First-principles data

compound	symmetry	functional	net magnetization [Bohr magnetons per atom]
cubic Zn3Ta	Pm-3m	PBEsol	0.00